Simulation summary

Fe4 Ga1 V3 (space group R-3m), neutral Fe vacancy, μ_Fe at the Fe-rich limit by DFT (r2SCAN) → E_f 1.13 eV
Ga1 O3 Sc1 (space group P63cm), neutral O vacancy, μ_O at the O-rich limit by hybrid DFT (HSE06) → E_f 4.60 eV
Co3 Ga4 Mn1 (space group P4/mmm), neutral Mn vacancy, μ_Mn at the Mn-rich limit by DFT (r2SCAN) → E_f 0.38 eV
B3 Cu2 Ir4 (space group Amm2), neutral Cu vacancy, μ_Cu at the Cu-rich limit by DFT (r2SCAN) → E_f 0.93 eV
Hf3 N4 Zr1 (space group P63/mmc), neutral N vacancy, μ_N at the N-rich limit by DFT (r2SCAN) → E_f 3.53 eV
In9 Nd11 Ni4 (space group Cmmm), neutral Ni vacancy, μ_Ni at the Ni-rich limit by DFT (r2SCAN) → E_f 0.61 eV
N3 Ta1 Zn2 (space group Cmc21), neutral N vacancy, μ_N at the N-rich limit by r²SCANh → E_f 3.50 eV
In1 N1 Y2 (space group Cmcm), neutral N vacancy, μ_N at the N-rich limit by DFT (r2SCAN) → E_f 4.21 eV
Ga1 Ir1 Li1 Mg1 (space group F-43m), neutral Li vacancy, μ_Li at the Li-rich limit by DFT (r2SCAN) → E_f 0.60 eV
As2 Se1 Te2 (space group R-3m), neutral Se vacancy, μ_Se at the Se-rich limit by r²SCAN+rVV10 → E_f 2.00 eV
Bi1 Nb1 O6 Ti1 (space group P1), neutral O vacancy, μ_O at the O-rich limit by r²SCAN+U → E_f 4.54 eV
Li2 Mg1 O4 Si1 (space group Pc), neutral O vacancy, μ_O at the O-rich limit by DFT (r2SCAN) → E_f 6.43 eV
N1 Ta1 W1 (space group P4/nmm), neutral Ta vacancy, μ_Ta at the Ta-rich limit by DFT (r2SCAN) → E_f 2.08 eV
Ca1 Ni2 Si1 (space group P63/mmc), neutral Ni vacancy, μ_Ni at the Ni-rich limit by DFT-LDA → E_f 1.07 eV
Ba3AlSb3 (space group Cmce), neutral Al vacancy, Al-rich by r²SCAN+rVV10 → E_f 2.36 eV
AgInSeS (space group Cc), neutral Ag vacancy, Ag-rich by r²SCAN+rVV10 → E_f 0.83 eV
MgZr2N3 (space group C2/m), neutral N vacancy, N-rich by DFT (r2SCAN) → E_f 4.06 eV
Hf1 N4 Zr2 (space group Pnma), neutral N vacancy, μ_N at the N-rich limit by DFT (r2SCAN) → E_f 1.29 eV
Au1 Se4 Sn5 (space group I4/mmm), neutral Se vacancy, μ_Se at the Se-rich limit by r²SCAN+rVV10 → E_f 1.57 eV
In1 O6 Y3 (space group Ia-3), neutral O vacancy, μ_O at the O-rich limit by DFT (r2SCAN) → E_f 5.43 eV
Ag1 Na2 Sc3 Se6 (space group P-31m), neutral Ag vacancy, μ_Ag at the Ag-rich limit by r²SCAN+rVV10 → E_f 0.54 eV
perovskite HoScO3, neutral O vacancy, μ_O at the O-rich limit by DFT (r2SCAN) → E_f 7.08 eV
Cu1 Sc5 Se4 (space group I4/m), neutral Se vacancy, μ_Se at the Se-rich limit by DFT (r2SCAN) → E_f 4.51 eV
In2 O6 Sn1 Zn1 (space group Ibca), neutral Zn vacancy, μ_Zn at the Zn-rich limit by DFT (r2SCAN) → E_f 6.59 eV
As4 Cd1 Mg1 Si2 (space group I-4), neutral Cd vacancy, μ_Cd at the Cd-rich limit by r²SCAN+rVV10 → E_f 2.71 eV
Mg1 Se4 Zn3 (space group I-42m), neutral Se vacancy, μ_Se at the Se-rich limit by r²SCANh → E_f 4.10 eV
In1 S4 Sb1 (space group I-4), neutral S vacancy, μ_S at the S-rich limit by r²SCAN+rVV10 → E_f 0.87 eV
K1 O4 Os1 (space group I41/a), neutral O vacancy, μ_O at the O-rich limit by DFT (r2SCAN) → E_f 2.39 eV
Cd1 Rh2 Zr1 (space group Fm-3m), neutral Rh vacancy, μ_Rh at the Rh-rich limit by DFT (r2SCAN) → E_f 1.87 eV
Pd2 Zn5 (space group C2/c), neutral Zn vacancy, μ_Zn at the Zn-rich limit by DFT (r2SCAN) → E_f 0.90 eV
Ba8SrAg6 (space group R-3), neutral Sr vacancy, Sr-rich by DFT (r2SCAN) → E_f 0.68 eV
InGa2AlO6 (space group Cm), neutral O vacancy, O-rich by DFT (r2SCAN) → E_f 4.19 eV